Computed values

WSn3S7Te [Pm]
functional: r²SCAN+rVV10
⟨d$_{NN}$⟩ (Sn site, 6-fold coordination): 2.633 Å

TiTaCr$_2$C$_4$ [R$\bar{3}$m, #166]
functional: DFT (PBEsol)
electronic density of states near the Fermi level (within about 0.2 eV): 0.695 states/eV per atom

NbMoAuAl5 [Pmm2]
functional: HSE06 hybrid DFT
remark: without LO-TO splitting
highest-frequency Γ mode without LO–TO splitting: 381 1/cm

HfNbS$_3$Te [P3m1, #156], uniaxial [1$\bar{1}$00] strain of +1.5%
functional: MS-B86bl
electronic density of states near the Fermi level (within about 0.2 eV): 0.524 states/eV per atom

MnPtRuSn [F$\bar{4}$3m, #216], at p = 4 GPa
functional: DFT (PBEsol)
net spin moment: 1.2 μB per atom

ZnHg$_4$Se$_2$Te$_3$ [I$\bar{4}$m2, #119], biaxially strained by +1% in the (001) plane
functional: DFT (PBEsol)
strain energy E$_s$: 0.806 meV/atom
mean in-plane stress (negative in compression): 0.428 GPa

Hf$_2$MoPt [P4/mmm, #123]
functional: PET-OMAD-S (machine-learned potential)
G$_{VRH}$: 61.16 GPa
VRH-averaged elastic modulus E: 163.9 GPa
elastic stiffness coefficient c$_{11}$: 238.4 GPa
elastic stiffness coefficient c$_{12}$: 154.0 GPa
elastic stiffness coefficient c$_{13}$: 118.0 GPa
elastic stiffness coefficient c$_{33}$: 276.3 GPa

NaCuIn$_2$Se$_4$ [Aem2, #39]
functional: r2SCAN meta-GGA
mass density: 4.770 g cm⁻³
mean distance to the closest neighbouring atom: 2.499 Å
a-axis length: 8.554 Å
b-axis length: 8.421 Å
lattice parameter c: 12.22 Å